Calculated properties

Q: What does PBEsol give for a (110) slab of rhodium (5.3 Å thick)?
A: The E_surf is 2.96 J/m².